| compound | space group | case | theory | remark | formation energy [eV atom⁻¹] |
|---|---|---|---|---|---|
| monoclinic CaZr5N6 | C2/m | - | DFT-LDA | doubtful: it includes the strain energy of another functional's geometry | -2.3 |
| trigonal HfNbWC3 | P3m1 | - | r2SCAN+D3(BJ) | - | -0.6 |
| monoclinic Sr2CuAsO | P2_1/m | - | SOGGA11 | - | -1.3 |
| tetragonal Hf6MoAl | I4/mmm | - | N12 | doubtful: it includes the strain energy of another functional's geometry | -0.1 |
| tetragonal LaPdSi | I4_1md | - | DFT (PBEsol) | - | -0.9 |
| orthorhombic Co8Fe3Ru3Ni2 | Fmm2 | - | DFT (PBEsol) | - | 0.1 |
| orthorhombic BaBF5 | Pmn2_1 | - | r2SCAN meta-GGA | - | -3.7 |
| monoclinic ordered Hf0.75Zr0.25S2 | Cm | - | RPA@r2SCAN | - | -1.8 |
| monoclinic Ga2AlBAs4 | Cm | - | r2SCAN meta-GGA | - | -0.3 |
| monoclinic SbGaTe3 | P2_1/m | two-dimensional structure, 1L | MACE-MPA-0 (machine-learned potential) | doubtful: it includes the strain energy of another functional's geometry | -0.2 |
| hexagonal Ti12AlCd3P2 | P-6 | - | DFT (PBEsol) | - | -0.4 |
| tetragonal Ti8Ir2AgAu | I4/mmm | - | MS2 | doubtful: it includes the strain energy of another functional's geometry | -0.5 |
| orthorhombic Cd2HgO3 | Imm2 | - | DFT-LDA | - | -0.8 |
| monoclinic HfZrMoO6 | Cm | - | DFT-LDA | doubtful: it includes the strain energy of another functional's geometry | -3.2 |
| monoclinic CoAl2Si2 | C2/m | - | DFT (PBEsol) | - | -0.3 |
| Ta2TiCr3P3 | Amm2 | - | rMS-RPBEl | - | -0.7 |
| chalcopyrite AgAlS2 | I-42d | - | DFT (PBEsol) | - | -0.8 |
| orthorhombic Li2HgSiSe4 | Pmn2_1 | - | PBEsol+D3(BJ) | doubtful: it includes the strain energy of another functional's geometry | -0.7 |
| trigonal NiCuSn2 | P-3m1 | - | DFT-LDA | doubtful: it includes the strain energy of another functional's geometry | -0.2 |
| rhombohedral V2CoNiSi2 | R-3m | - | DFT (PBEsol) | - | -0.1 |
| monoclinic ordered Ga0.75Al0.125In0.125As0.875Sb0.125 | Cm | - | PET-OMAD-S (machine-learned potential) | - | -0.3 |
| Ag2CrGaF8 | Cmmm | - | DFT (PBEsol) | - | -2.0 |
| trigonal RaCd2Sb2 | P-3m1 | - | r2SCAN meta-GGA | - | -0.6 |
| trigonal Pt5Cu7 | P3m1 | - | DFT (PBEsol) | - | -0.1 |